Ti4NbN5 (C2/m), -1% biaxial strain in the (010) plane by GFN1-xTB (tight binding) -> energy relative to the unstrained cell 2.115 meV/atom, mean in-plane stress, positive in tension -4.490 GPa